Mo5Cr4 (space group I4/mmm), W substituting for Mo (14-fold site), 6.67% W / DFT-PBEsol / average DOS within approximately ±0.4 eV of the Fermi level 0.792 states/eV per atom